Within r2SCAN, Al₄Mo₅N₁₂Re in Amm2 is found to have a ΔEf of -0.88 eV atom⁻¹.
N₇Sc₄Ti₄ in R3m was studied in r2SCAN, where its ΔEf equals -1.94 eV atom⁻¹.
Ge₂N₄Sc₅ in P4mm (spin polarization neglected) was studied in r2SCAN, where its ΔEf equals -1.50 eV atom⁻¹.
BCuMg₂S₄ in Pmn2₁ was studied in r2SCAN, where its ΔEf equals -0.99 eV atom⁻¹.
L1₂-ordered AgPd₃ was studied in r2SCAN, where its ΔEf equals -0.03 eV atom⁻¹.
Within r2SCAN+rVV10, O₁₁P₄Ru in P1̄ is found to have a ΔEf of -1.97 eV atom⁻¹.
Within r2SCAN+D4, Nd₇O₈Te₂ in I4mm is found to have a ΔEf of -3.22 eV atom⁻¹.
Within r2SCAN, strontia in P2₁/c is found to have a ΔEf of -2.87 eV atom⁻¹. Experiment gives SrO (Fm-3m) a formation enthalpy of -3.053 eV/atom (298 K).
Within HSE06, Cu2Ga2GeSiS8 in C2 is found to have a ΔEf of -0.63 eV atom⁻¹.
Within r2SCAN+rVV10, O₂TlY in R3̄m is found to have a ΔEf of -2.61 eV atom⁻¹.
Within r2SCAN, aluminium phosphate in I4₁/a is found to have a ΔEf of -2.67 eV atom⁻¹. In experiments on AlPO4 (phase not stated), the formation enthalpy is -1733.8 kJ/mol, or -2.9949 eV/atom (single crystal, 298 K).
zinc-blende germanium carbide was studied in HSE06, where its ΔEf equals 0.39 eV atom⁻¹.
Co₂PdTe₆ in P3̄1m was studied in r2SCAN+rVV10, where its ΔEf equals -0.24 eV atom⁻¹.
GaPd₂Si in P2₁ was studied in r2SCAN, where its ΔEf equals -0.51 eV atom⁻¹.
BiKNa₂Te₃ in P2₁3 was studied in r2SCAN+rVV10, where its ΔEf equals -0.85 eV atom⁻¹.
Within r2SCAN, Ag₃Li₆O₄₄Ta₁₅ in R3̄ is found to have a ΔEf of -2.69 eV atom⁻¹.